{"compound": "interstitial O2 in amorphous Ga-Zn-O (Ga:Zn = 2:1)", "system": "mean over sites beside voids", "method": "HSE06 (relaxed in HSE06)", "remark": "a learned potential made the glass; not checked against measurements, and a related check on crystals missed", "transition level below conduction band (0/-2) [eV]": 0.95, "transition level below conduction band (0/-1) [eV]": 1.01, "transition level below conduction band (-1/-2) [eV]": 0.88}
{"compound": "2H-MoS2", "system": "Co at an interstitial site", "method": "DD-RSH-CAM", "remark": "a lower state may be missing; less sure for a partly filled d or f shell; a charge may not be stable; this method missed its lab check", "transition level below conduction band (+1/0) [eV]": 0.19, "transition level below conduction band (0/-1) [eV]": 0.07}
{"compound": "sellaite (MgF2)", "system": "Zn incorporated on the Mg sublattice", "method": "r2SCAN with HSE06 band edges", "remark": "a charge may not be stable; the host's gap may be too narrow", "transition level below conduction band (0/-2) [eV]": 0.29}
{"compound": "fluorine incorporated in place of oxygen in an amorphous oxide of In, Ga and Zn in the atomic ratio 10:1:1", "system": "at an O site originally bonded to Zn at 2.03 Å, In at 2.13 Å, In at 2.16 Å, In at 2.37 Å", "method": "HSE06 (relaxed in HSE06)", "remark": "a learned potential made the glass; not checked against measurements; one site in one model; one of its charges may have a lower form; includes a lasting rearrangement of the glass", "transition level below conduction band (+1/-1) [eV]": -0.72}